## Sn4Si4C5Ge3 (Pm, no. 6), B dopant on a C site (next to 2 Si and 2 Sn), substituted fraction x = 1/10
r2SCAN results
density of states within about 0.4 eV of the Fermi level: 0.085 states/eV per atom

## BiSbTe3, neutral Bi-on-Sb antisite defect in a sheet, 20-atom supercell
PBE results
electron affinity: 4.4 eV

## Co (cobalt metal), slab cut parallel to the (111) plane, t ≈ 10 Å, outermost Co atoms replaced with Pd
LDA results
density of states at the Fermi level: 1.103 states/eV per atom
spin polarisation near the Fermi level: -65.74 %
largest spin moment on one atom: 1.731 μB

## ZrSiTe (P4/nmm), (100) surface, 20.4 Å film
PBEsol results
theoretical band gap: 0.0 eV

## Ti-Cu-Al compound TiCuAl3 (P3m1, no. 156), (11-20) facet, 8.3 Å slab
PBEsol results
work function: 4.0 eV

## hafnium vanadium oxide HfVO4 (Cmmm, no. 65), (010) facet, 6.7 Å slab
PBE results
surface energy: 0.4 J/m²

## RbBaI3 (Pnma)
PBEsol results
formation energy: -1.9 eV per atom

## TiTaNbMo3 (Cmm2), (010) surface, 6.8 Å film
PBE results
density of states within about 0.2 eV of the Fermi level: 1.174 states/eV per atom

## Ge2Si (P3m1, no. 156)
PBE results
lattice constant a: 4.006 Å
lattice constant c: 19.58 Å

## Sn3TiS4Se4 (P3m1)
PBE+D3(BJ) results
lattice constant a: 3.689 Å
lattice constant c: 23.45 Å

## titanium molybdenum tantalum sulfide TiMo2TaS8 (Pmm2, no. 25), As dopant on a S site (next to 1 Mo and 2 Ti), substituted fraction x = 1/32
PBE+D3(BJ) results
substitution energy: 2.0 eV

## beta-MgCl2 (P-3m1)
LDA results
theoretical widest gap near the Fermi level: 5.467 eV
theoretical gap between filled and empty levels: 5.467 eV
lab value: MgCl2 (R-3m): band gap = 9.2 eV

## Ga5P4As (Cm, no. 8)
PBEsol results
lowest optical phonon at the zone centre (negative if imaginary): 75.06 cm⁻¹

## anti-bixbyite triberyllium diphosphide
r2SCAN+D3(BJ)-ATM results
theoretical widest gap near the Fermi level: 1.183 eV
theoretical gap between filled and empty levels: 1.183 eV

## 4H-ZnS (P63mc), (10-10) surface, 13.3 Å film
HSE06@PBE results
electron affinity: 3.7 eV
lab value: ZnS (cubic, F-43m): electron affinity = 3.9 eV (298 K)

## La2Ni2Ga3Al (Cmmm), (100) surface, 10.6 Å film
r2SCAN results
density of states within about 0.2 eV of the Fermi level: 0.877 states/eV per atom

## In2SbBi (R3m, no. 160), (11-20) facet, 9.5 Å slab
PBE results
surface energy: 0.3 J/m²

## GaSb (gallium(III) antimonide), slab cut parallel to the (110) plane, slab thickness of about 9 Å
HSE06@PBE results
theoretical band gap: 1.0 eV

## In2GaAs3 (P3m1), neutral Ga-on-In antisite (site 2 of 2), 24-atom cell
PBE results
theoretical gap between filled and empty levels: 0.000 eV

## chalcopyrite silver aluminium telluride, Hg dopant on an Ag site, x_Hg = 25%
PBE results
theoretical widest gap near the Fermi level: 0.541 eV
theoretical gap between filled and empty levels: 0.000 eV
lab value: undoped AgAlTe2 (chalcopyrite, I-42d): band gap = 2.27 eV (direct)

## cadmium mercury zinc selenide CdHgZnSe3 (P3m1, no. 156), (11-20) facet, 10.5 Å slab
HSE06 results
ionization potential: 6.1 eV

## Ge5Si3 (P3m1), neutral Li interstitial, 32-atom cell
PBE results
largest shift of a host atom: 0.047 Å

## HfO2 (hafnium dioxide) (P42/nmc, no. 137), (100) facet, 7.2 Å slab
HSE06@PBE results
electron affinity: 1.5 eV
lab value: HfO2 (phase not stated): electron affinity = 2.7 eV

## indium aluminum nitride InAlN2 (Pna21, no. 33), (100) facet, 14.4 Å slab
HSE06@PBE results
theoretical smallest direct gap: 2.168 eV
lab value: Al0.5In0.5N (alloy, wurtzite, P63mc): optical gap = 2.56 eV (film, sputtered on sapphire, degenerate n-type 10^20-10^21 cm-3, Burstein-Moss shifted)

## SnGeO4 (P21/c, no. 14), (010) facet, 7.4 Å slab
PBEsol results
mean distance to the nearest neighbour: 1.883 Å
distance between the film's outermost nuclei: 6.630 Å
shortest distance between two atoms: 1.778 Å

## beta-trisilicon tetranitride, (0001) facet, 4.4 Å slab
PW91 results
electron affinity: 4.7 eV
lab value: Si3N4 (amorphous): electron affinity = 2 eV

## silver cerium arsenide Ag2CeAs2 (P-3m1, no. 164)
PBE results
lattice constant a: 4.350 Å
lattice constant c: 6.830 Å
density: 7.502 g/cm³
mean distance to the nearest neighbour: 2.745 Å
shortest distance between two atoms: 2.693 Å

## hafnium zirconium titanium oxide HfZrTi2O8 (Pm, no. 6)
PBE results
lattice constant a: 6.238 Å
lattice constant b: 3.896 Å
lattice constant c: 9.380 Å

## CdSe (cadmium(II) selenide) (Fm-3m, no. 225), (001) facet, 17.0 Å slab
AM05 results
remark: doubtful: it includes the strain energy of another functional's geometry
surface energy: 0.3 J/m²

## W2SSe3 (P3m1), Br substituting for Se (site 1 of 3), 1 in 12
PBE+D3(BJ) results
remark: doubtful
net spin moment of the cell: 0.001 μB
largest spin moment on one atom: 0.000 μB

## Pd4S (P-421c), (100) surface, 5.1 Å film
MACE-MPA-0 (machine-learned potential) results
surface energy: 0.9 J/m²

## SnSi9C2 (Cm), neutral H interstitial, 36-atom cell, from the pure elements
PBEsol results
formation energy: 0.1 eV